rev-vdW-DF2 predicts that Mg_6/Ge(100)-p(2×2), clean, asymmetric dimers (lowest total energy among the structures sampled, no cluster-surface reaction) (remark: the same calculation in r2SCAN+rVV10 missed its lab check; an atom lies within the surface; may include a change of the surface itself; a larger cell may hold a lower, longer shape; rests on an intact structure that is metastable against reacting with the surface; the flat form isn't level) has an E_detach (one atom to an isolated adatom) of -0.04 eV. r²SCAN on HSE06 geometries predicts that Au on Si's site next to Ga on Si's site in diamond cubic Si (Fd-3m) (charge -1, spin 1/2, about Cs symmetry, nucleus: Si with 3 Si at 2.32 to 2.37 Å and 1 Au at 2.39 Å, with the most spin, mean of 2 alike) (remark: the isotropic part lacks core polarization) has an isotropic part of the ²⁹Si hyperfine tensor of -105 MHz and an anisotropic part b of the silicon-29 hyperfine interaction (where A∥ = a + 2b) of -21.9 MHz. TASK gives oxygen vacancy with 2 incorporated hydrogen atoms near the interface of monoclinic HfO2(001) on amorphous SiO2 (z = 5.9 Å into m-HfO2, with z = 0 at interface 1) (remark: one site in one model; shallow levels aren't counted; the passivant doesn't stay bonded at the defect; its depth differs with its charge) a thermodynamically stable charge state at E_F = E_VBM of monoclinic HfO2 of 4 e and a stable charge state at E_F = E_CBM of monoclinic HfO2 of -4 e. LAK on r²SCAN geometries gives an In atom (bonded to 5 O; 3.99 Å from the defect) at two interstitial H from a split H2 (charge 0; as one H on metal and a hydroxyl; the metals nearest to either H are In at 1.8 Å, In at 2.6 Å, In at 2.6 Å, In at 2.6 Å and In at 2.7 Å) in amorphous In-Ga-Zn-O (In:Ga:Zn = 4:1:1) (remark: such values missed their lab check, which had only other elements; a learned potential made the glass; the sign means little, as η is near 1) a QCC C_Q for In-115 of -194 MHz. r²SCAN+rVV10 predicts that a single Bi adatom on Mo(100) (remark: this method missed its lab check on barriers; the slab's magnetism may be an artefact) has a hopping barrier along the easiest diffusion direction of 0.945 eV. HSE06 ΔSCF on r²SCAN+rVV10 geometries predicts that a surface Ga atom (bonded to 3 N, and to Cl of the adsorbate; 0.1 Å below the adsorbate-free surface's top heavy atom; one of 2 alike) beside intact adsorbed ZrCl4 on pristine GaN(10-10) (coverage 1.01 × 10¹⁴ cm⁻²) (remark: its lab check passed, but had no case like this) has a Ga 2p3/2 chemical shift referenced to the substrate's own Ga 2p3/2 line of 1.05 eV. DD-PBE0 on HSE06 geometries predicts that the Nb_Zr–F_i complex in m-zirconia (charge -2, spin 1, about C1 symmetry, nucleus: Zr with 7 O at 2.03 to 2.30 Å, 3.39 Å from the atom with the most spin) (remark: hardly checked against measurements for such a metal; the isotropic part is numerically unsure by about 3 MHz; the isotropic part lacks core polarization) has an isotropic ⁹¹Zr HFCC of -3.22 MHz. r2SCAN gives a Ga atom (bonded to 4 O; 2.67 Å from the defect) at an O vacancy holding one H (charge -1; as H on metal; the missing O was bonded to 1 In and 2 Ga; nearest metals Ga at 1.6 Å, Ga at 2.0 Å, In at 2.2 Å, Ga at 3.3 Å and Ga at 3.3 Å) in amorphous In-Ga oxide (In:Ga = 1:5) (remark: such values missed their lab check; a learned potential made the glass; metals trap two of the electrons, and in HSE06 such forms are almost never as stable as charge +1) a ⁷¹Ga NMR quadrupolar coupling parameter C_Q of -13.4 MHz and an electric-field-gradient (EFG) asymmetry η of 0.88.